At the PET-OMat-S (machine-learned potential) level, monoclinic SiC (Cm, monoclinic) shows a formation enthalpy of 0.0 eV/atom. Measurements on SiC (phase not stated) find a formation enthalpy of -65 kJ/mol (298 K).

At the MACE-MPA-0 (machine-learned potential) level, orthorhombic MoNbN2 (Pmm2, orthorhombic) shows a Voigt–Reuss–Hill shear modulus of 154.4 GPa and a Hill Young's modulus E_H of 409.7 GPa.

At the PET-OMAD-S (machine-learned potential) level, rhombohedral ordered Hf0.8Zr0.2C (R-3m, rhombohedral) shows a V/N of 12 Å³/atom.

According to HSE06@PBE, rhombohedral ordered Cd0.5Zn0.5Te (R3m, rhombohedral) (-3.6% biaxial strain in the (0001) plane, other dimensions held) has a calculated energy gap of 1.5 eV.

According to PET-OMAD-S (machine-learned potential), tetragonal ordered Cd0.5Hg0.5Se (P-4m2, tetragonal) has a V/N of 28 Å³/atom.

According to GGA-PBE, a free-standing 2D crystal of TiS2 has a ⟨d_NN⟩ of 2.431 angstrom, a vertical distance between the top and bottom atoms of 2.839 angstrom, a length of lattice vector a of 3.418 angstrom and a mean distance d_avg of the 6 nearest atoms from the Ti site of 2.431 angstrom.

At the GW (G0W0@PBE) level, sphalerite ZnTe (+1.5% biaxial strain in the (001) plane) shows a calculated minimum direct band gap of 1.791 eV. When unstrained ZnTe (F-43m) is measured, the band gap is 2.26 eV (bulk).

At the GGA-PBEsol level, monoclinic RuPd3Pt2Si3 (Pm, monoclinic) (-0.75% uniaxial strain along [100]) shows a V/N of 14 Å³/atom.

According to DFT-LDA, Al2AsSb (Pmn21) (remark: without LO-TO splitting) has a maximum zone-center phonon frequency (no LO-TO splitting) of 369 cm⁻¹.

According to DFT-LDA, orthorhombic TiWO4 (Cmmm, orthorhombic) (remark: doubtful: it includes the strain energy of another functional's geometry) has a formation enthalpy of -2.8 eV/atom.

At the GGA-PBE level, rhombohedral TiHfBN (R3m, rhombohedral) shows a V/N of 12 Å³/atom.

According to SevenNet-l3i5 (machine-learned potential), tetragonal ZrNbPb2O6 (P4/mmm, tetragonal) has a formation enthalpy of -2.1 eV/atom.